{"compound": "GaSiAsS", "space_group": "No. 156", "method": "r2SCAN+rVV10", "energy separation between the two highest valence bands [eV]": 0.73}
{"compound": "RbK3Cu2P2", "space_group": "No. 6", "method": "r2SCAN+rVV10", "energy above the convex hull [meV per atom]": 3, "cohesive energy per atom [eV per atom]": 2.79, "crystallographic density D_x [g cm⁻³]": 3.10}
{"compound": "BaRh2O4", "space_group": "No. 59", "method": "DFT-r2SCAN", "average volume per atom [Å^3/atom]": 14.3}
{"compound": "MgZrIn6", "space_group": "No. 123", "method": "DFT-r2SCAN", "color coordinate L*": 87, "a* (CIELAB colour)": 1, "CIELAB b*": 1, "C*_ab": 2}
{"compound": "NH4ScAs2O7", "space_group": "No. 14", "method": "DFT-r2SCAN", "occupation n_2p per N atom": 4.2, "centre of gravity of the occupied N 2p states with respect to the top of the valence band [eV]": -6.80, "occupation n_1s per H atom": 0.4, "centre of gravity of the occupied H 1s states with respect to the top of the valence band [eV]": -6.82, "occupation n_3d per Sc atom": 1.1, "centre of gravity of the occupied Sc 3d states with respect to the top of the valence band [eV]": -2.73}
{"compound": "Co2O3 (cobalt sesquioxide)", "space_group": "No. 60", "method": "r2SCAN+U shifted to the HSE06 gap", "photon energy at which the direct absorption coefficient reaches 1 μm⁻¹ [eV]": 3.72, "theoretical absorption onset relative to the band gap [eV]": 0.12, "photon energy at which the direct absorption coefficient reaches 10 μm⁻¹ [eV]": 3.86, "absorption coefficient at 589 nm from direct transitions [per μm]": 0.00, "ideal solar cell efficiency η (thickness L = 0.5 μm, direct absorption) [%]": 0.6}
{"compound": "Na3CmF8", "space_group": "I4/mmm", "method": "DFT-r2SCAN", "ρλ product along the least favorable axis [×10⁻¹⁶ Ω m²]": 830, "current spin polarization [%]": 100}
{"compound": "Rb2NaTlBr4", "space_group": "No. 10", "method": "r2SCAN+rVV10", "mean atoms-in-molecules (AIM) charge on Rb [e]": 0.83, "mean atoms-in-molecules (AIM) charge on Na [e]": 0.89, "mean atoms-in-molecules (AIM) charge on Tl [e]": 0.65, "mean atoms-in-molecules (AIM) charge on Br [e]": -0.80}
{"compound": "CaMg4Zn2", "space_group": "No. 65", "method": "DFT-r2SCAN", "Bader volume averaged over Ca sites [Å³]": 16.0, "Bader volume averaged over Mg sites [Å³]": 15.1, "Bader volume averaged over Zn sites [Å³]": 40.2}
{"compound": "Cs3Ba2PuO6", "space_group": "No. 12", "method": "r2SCAN+U", "minimum Pu–O interatomic distance [Å]": 2.17, "minimum Ba–O interatomic distance [Å]": 2.71, "minimum Cs–O interatomic distance [Å]": 2.99}
{"compound": "La2Cu4ZnSi3", "space_group": "No. 115", "method": "DFT-r2SCAN", "optical absorption per unit volume of a small spherical particle in water between 400 and 700 nm [μm²/μm³]": 18, "optical absorption per unit volume of a small spherical particle in water between 700 and 1350 nm [μm²/μm³]": 7.6}
{"compound": "Sc10Al3Sb3", "space_group": "No. 189", "method": "DFT-r2SCAN", "N_3d(E_F) of Sc in states/(eV·Sc atom)": 0.88, "N_3p(E_F) of Al in states/(eV·Al atom)": 0.27, "N_5s(E_F) of Sb in states/(eV·Sb atom)": 0.007, "N_5p(E_F) of Sb in states/(eV·Sb atom)": 0.059}